First-principles data

Formula & Case & Method & Remark & Change from the bulk in the spacing between cation layers 1 and 2 (counted from the polarization's positive face) [%] & Change from the bulk in the spacing between cation layers 2 and 3 (counted from the polarization's positive face) [%] & Change from the bulk in the spacing between cation layers 3 and 4 (counted from the polarization's positive face) [%] & Change from the bulk in the spacing between cation layers 4 and 5 (counted from the polarization's positive face) [%] & Change from the bulk in the spacing between cation layers 5 and 6 (counted from the polarization's positive face) [%] & Change from the bulk in the spacing between cation layers 6 and 7 (counted from the polarization's positive face) [%] \\
\hline
vacuum-separated Hf₀.₅Zr₀.₅O₂ (011) slab containing 8 cation planes and constructed from the non-centrosymmetric orthorhombic structure (space group Pca2_1) & polar axis c, Hf and Zr in alternate planes, at -1.5% biaxial strain, bare, faces named by its polarization as cut & r2SCAN+rVV10 & this method missed its lab check; the film left that phase as it relaxed, and what it became depends on the search & -34.5 & 37.4 & -26.5 & 32.0 & -26.5 & 37.3 \\
vacuum-separated ZrO₂ (101) slab containing 8 cation planes and constructed from the non-centrosymmetric orthorhombic structure (space group Pca2_1) & polar axis c, with 3 HCl taken up on each face per 37 Å² cell & r2SCAN+rVV10 & not checked against measurements; it may have no barrier to the lower form; only metastable & 3.6 & 15.8 & -7.4 & 3.0 & 0.7 & 1.3 \\